AgAlS2 (space group P-4m2) was studied in r²SCAN (remark: doubtful: it includes the strain energy of another functional's geometry), where its energy per atom referenced to the I-42d atomic arrangement equals 36.49 meV per atom.
CdSnSb2 (space group Pmm2) was studied in PBEsol, where its energy per atom referenced to the I-42d atomic arrangement equals 16.07 meV per atom.